Calculated properties

Calculations on triclinic ordered Hf4.5Ti0.5N2 (P1) (dopants far apart) with AM05 yield a density of states within about 0.4 eV of the Fermi energy of 0.600 states/eV per atom.

Calculations on an iridium dopant on a silver site (IrAg) in φ-AgIn2 (substitution level 1/8) with HSE03 yield a density of states within about 0.4 eV of the Fermi energy of 0.356 states/eV per atom.

With r2SCAN+D3(BJ), we obtain for tetragonal Rh8Pd (I4/mmm) a density of states within about 0.4 eV of the Fermi energy of 1.412 states/eV per atom.

Calculations on a neutral antimony monovacancy (VSb) (site 2 of 4) in rhombohedral In4GaAsSb4 (R3m) (periodic cell with 30 atoms) with PBEsol yield a density of states within about 0.4 eV of the Fermi energy of 0.148 states/eV per atom.

Calculations on a neutral sulfur monovacancy (VS) (4-fold site) in orthorhombic HfMnInS3 (Cmcm) (periodic cell with 36 atoms) with HSE06 (remark: not the ground state) yield a density of states within about 0.4 eV of the Fermi energy of 0.209 states/eV per atom, a degree of spin polarisation around EF of -63.22 %, a net spin magnetisation per cell of 23.18 μB and a maximum local spin moment of 4.175 μB.

With rSCAN, we obtain for CeSnS4 (P4/mmm) a density of states within about 0.4 eV of the Fermi energy of 0.704 states/eV per atom.

With HSE06, we obtain for a tungsten dopant on a tantalum site (WTa) (site 2 of 2) in monoclinic HfZrTa2Se8 (Cm) (substitution level 1/4) a density of states within about 0.4 eV of the Fermi energy of 0.274 states/eV per atom.

Calculations on Cl substituting for S in LiYbS2 (R-3m) (1 in 14) with r2SCAN (remark: doubtful) yield a density of states within about 0.4 eV of the Fermi energy of 2.923 states/eV per atom.

With PBEsol, we obtain for an antimony dopant on an aluminum site (SbAl) in theta-Al2Cu (3.12% Sb-doped) a density of states within about 0.4 eV of the Fermi energy of 0.313 states/eV per atom.

Calculations on a germanium dopant on an aluminum site (GeAl) (site 2 of 7) in orthorhombic Ni4Cu3Al7 (Amm2) (7.14% Ge-doped) with PBEsol yield a density of states within about 0.4 eV of the Fermi energy of 0.288 states/eV per atom.

With HISS, we obtain for a germanium dopant on a silicon site (GeSi) (site 1 of 2) in hexagonal diplatinum silicide (11.1% Ge-doped) a density of states within about 0.4 eV of the Fermi energy of 0.129 states/eV per atom.

With r2SCAN, we obtain for orthorhombic SnCd4SeTe4 (Fmmm) a density of states within about 0.4 eV of the Fermi energy of 0.239 states/eV per atom.

Calculations on tetragonal indium antimonide (P4/nmm) with PBEsol yield a density of states within about 0.4 eV of the Fermi energy of 0.340 states/eV per atom.

With vdW-DF-C09, we obtain for an arsenic dopant on a tin site (AsSn) (site 3 of 4) in monoclinic NiAuSn6 (C2/m) (substitution level 1/24) a density of states within about 0.4 eV of the Fermi energy of 0.473 states/eV per atom.

Calculations on orthorhombic Nb5W3 (Cmmm) with HISS yield a density of states within about 0.4 eV of the Fermi energy of 0.771 states/eV per atom.

Calculations on monoclinic Hf2Zr4Nb2CN7 (C2/m) (intermediate pair) with PBEsol yield a density of states within about 0.4 eV of the Fermi energy of 0.359 states/eV per atom and a pair interaction energy E_int (negative values indicate attraction) of 0.067 eV.

With HSE06, we obtain for Pb substituting for Mg in Ba2MgAu (R3m) (1 in 7) a density of states within about 0.4 eV of the Fermi energy of 0.775 states/eV per atom.

With PBEsol, we obtain for monoclinic FeCoP4 (P2/m) a density of states within about 0.4 eV of the Fermi energy of 0.355 states/eV per atom, a degree of spin polarisation around EF of 8.91 % and a maximum local spin moment of 0.134 μB.

With optB88-vdW, we obtain for MoVS3Se (Pmm2) a density of states within about 0.4 eV of the Fermi energy of 0.552 states/eV per atom.

With r2SCAN, we obtain for orthorhombic Fe4CoNi2 (Fmm2) a density of states within about 0.4 eV of the Fermi energy of 0.727 states/eV per atom, a degree of spin polarisation around EF of -61.67 % and a maximum local spin moment of 2.921 μB.

With LDA, we obtain for trigonal Nb2Mo2S7Se (P3m1) a density of states within about 0.4 eV of the Fermi energy of 0.371 states/eV per atom.

With GAM, we obtain for a gallium dopant on a gold site (GaAu) (site 1 of 3) in rhombohedral Ca3Au4 (R-3) (substitution level 1/16) a density of states within about 0.4 eV of the Fermi energy of 0.456 states/eV per atom.

With r2SCAN+D3(BJ), we obtain for a neutral magnesium antisite on the platinum site (MgPt) (next to 4 Mg and 5 Sc) in orthorhombic MgSc3Pt2 (Pmc21) (periodic cell with 24 atoms) a density of states within about 0.4 eV of the Fermi energy of 0.736 states/eV per atom.

Calculations on a barium dopant on a strontium site (Ba(Sr)) in monoclinic SrTiVO5 (C2/c) (substitution level 1/4) with AM05 (remark: doubtful: the cells may differ in a second way, such as a distortion that only some of them made, so their differences needn't come from the stated change) yield a density of states within about 0.4 eV of the Fermi energy of 0.337 states/eV per atom, a degree of spin polarisation around EF of 60.99 % and a maximum local spin moment of 1.059 μB.

With SG4, we obtain for a cadmium dopant on a magnesium site (CdMg) in half-Heusler MgNiSb (25% Cd-doped) a density of states within about 0.4 eV of the Fermi energy of 0.485 states/eV per atom.

Calculations on an iridium dopant on a silicon site (IrSi) in trigonal tantalum disilicide (P3112) (substitution level 1/18) with r2SCAN yield a density of states within about 0.4 eV of the Fermi energy of 0.338 states/eV per atom.

Calculations on a zirconium dopant on a hafnium site (ZrHf) (14-fold site) in trigonal Hf2NiCu3Al2 (P3m1) (substitution level 1/8) with HSE06 yield a density of states within about 0.4 eV of the Fermi energy of 0.319 states/eV per atom.

Calculations on a neutral iridium monovacancy (VIr) in rhombohedral RuIrNi2Al4 (R-3m) (periodic cell with 32 atoms) with PBEsol yield a density of states within about 0.4 eV of the Fermi energy of 0.411 states/eV per atom.

With r2SCAN+D3(BJ)-ATM, we obtain for C substituting for O in Ba2PtInO6 (Fm-3m) (1 in 24) a density of states within about 0.4 eV of the Fermi energy of 0.455 states/eV per atom.

With HISS, we obtain for Ba3SrPt (R-3m) a density of states within about 0.4 eV of the Fermi energy of 0.634 states/eV per atom.

With r2SCAN, we obtain for PtSe2 (Pnma) a density of states within about 0.4 eV of the Fermi energy of 0.325 states/eV per atom.

Calculations on a neutral nickel monovacancy (VNi) (next to 4 Fe, 4 Ni and 4 Pt) in tetragonal Fe2Pt2PdNi3 (P4mm) (periodic cell with 32 atoms) with r2SCAN yield a density of states within about 0.4 eV of the Fermi energy of 0.697 states/eV per atom, a degree of spin polarisation around EF of -54.20 %, a net spin magnetisation per cell of 38.23 μB and a maximum local spin moment of 3.360 μB.